First-principles data

TaPtCuZn (F-43m, cubic) by DFT (PBEsol) => theoretical band gap 0.00 eV
CdBe3S3Se (Pmm2, orthorhombic), uniaxial strain ε = -1.5% along [100] by HSE06 hybrid DFT => theoretical band gap 3.51 eV
PoSe2 (P-1, triclinic) by HSE06+D3(BJ) => theoretical band gap 0.89 eV
Cd6Zn2SSe7 (P3m1), +1.5% biaxial strain in the (0001) plane by DFT (PBEsol) => theoretical band gap 0.61 eV
LaAu2Pt3 (Cmmm, orthorhombic) by HSE06 hybrid DFT => theoretical band gap 0.00 eV
SrIrCuZn (R3m, rhombohedral) by PBEsol+SOC => theoretical band gap 0.00 eV
orthorhombic germanium(II) sulfide, +1.6% strain along the [001] axis, no transverse cell relaxation by HSE06 hybrid DFT => theoretical band gap 1.73 eV; vs experimental value: unstrained GeS (orthorhombic, Pnma): band gap 1.65 eV (direct)
Cd3ZnSe4 (R3m) by HSE06 hybrid DFT => theoretical band gap 1.57 eV
CaHN (I4mm, tetragonal) by DFT (PBEsol) => theoretical band gap 2.22 eV
YCu3Ge (P4mm, tetragonal) by rev-vdW-DF2 => theoretical band gap 0.00 eV
half-Heusler LuNiSb (F-43m), at 4 GPa by r2SCAN meta-GGA => theoretical band gap 0.33 eV
Al2Si (P4/nmm), on the lattice of Mg2Si by HSE12s => theoretical band gap 0.00 eV